Computed values

Calculations on hexagonal SrIr3B2 [P6/mmm] with PET-OMat-S (machine-learned potential) yield a mean atomic volume of 13.9 Å3/atom.
Calculations on trigonal GeZr2S3Se3 [P3m1] (under biaxial strain of +0.75% in the (10-10) plane) with rVV10 yield an energy relative to the unstrained structure of 0.557 meV atom⁻¹ and an average of the two in-plane principal stresses (tension taken as positive) of 0.511 GPa.
Calculations on Cu2NiSn [P4/mmm] with WC yield an electronic density of states near the Fermi level (within about 0.2 eV) of 0.435 states/eV per atom and a mean Fermi velocity ⟨v_F⟩ of 7.082 10⁵ m/s.
With r²SCAN+D4+SOC, we obtain for Mg2CdHg4S7 [R3m] a calculated E_g of 0.52 eV.
With r²SCAN+D3(BJ), we obtain for monoclinic HfZrSn2Se4Te4 [C2/m] a heat of formation of -0.73 eV/atom.
Calculations on tetragonal Mg5PdSn [P4/mmm] with r²SCAN-L yield a heat of formation of -0.31 eV/atom.
With MACE-MPA-0 (machine-learned potential), we obtain for Y2AuO2 [I4/mmm] an isotropic shear modulus μ (Hill approximation) of 19.72 GPa, a VRH Young's modulus of 54.48 GPa, an elastic stiffness constant C11 of 135.6 GPa, an elastic stiffness constant C12 of 63.55 GPa, an elastic stiffness constant C13 of 46.42 GPa and an elastic stiffness constant C33 of 111.1 GPa.
Calculations on triclinic Sn2Ta3SbO12 [P1] with MACE-MPA-0 (machine-learned potential) yield a bulk modulus of 98 GPa.
With PET-OMat-S (machine-learned potential), we obtain for orthorhombic CaAuLi [Imm2] (at p = 3 GPa) a minimum optical phonon frequency ω_min at the Γ point (imaginary modes negative) of 56.45 cm-1.
With DFT (r2SCAN), we obtain for orthorhombic NbAu5 [Cmmm] an electronic density of states near the Fermi level (within about 0.2 eV) of 0.802 states/eV per atom.
With GAM, we obtain for hexagonal K2Zn2AsSb [P-6m2] a heat of formation of -0.24 eV/atom.
With SevenNet-0 (machine-learned potential), we obtain for rutile VO2 [P42/mnm] (under biaxial strain of -0.75% in the (110) plane) a minimum optical phonon frequency ω_min at the Γ point (imaginary modes negative) of 39.68 cm-1.
With DFT (PBEsol), we obtain for Mg6NiPtPd4 [I4/mmm] (+1.6% uniaxial strain along [001], other dimensions held) an electronic density of states near the Fermi level (within about 0.4 eV) of 0.299 states/eV per atom, an energy relative to the unstrained structure of 1.652 meV atom⁻¹ and a uniaxial normal stress (compression negative) of 2.145 GPa.
Calculations on tetragonal MgCdZn2O4 [P-42m] with PET-MAD-S 1.6+D3(BJ) (machine-learned potential) yield a bulk modulus of 132 GPa.
Calculations on tetragonal MnPt2Ga [P4/mmm] with r²SCAN+rVV10 (remark: not the ground state) yield an electronic density of states near the Fermi level (within about 0.2 eV) of 0.254 states/eV per atom, a mean Fermi velocity ⟨v_F⟩ of 6.430 10⁵ m/s, a spin polarisation in the vicinity of the Fermi level of -14.63 % and a largest local spin magnetic moment μ_spin of 4.111 μB.
With hybrid DFT (HSE06), we obtain for tetragonal ScMgAu2 [P4/mmm] an elastic stiffness constant C33 of 121.5 GPa, an elastic stiffness constant C44 of 45.17 GPa, an isotropic Poisson ratio (VRH) of 0.316, a longitudinal sound speed in the polycrystalline material of 3.682 km/s, an aggregate shear-wave velocity V_S of 1.909 km/s and a Debye temperature derived from elastic moduli of 239.2 K.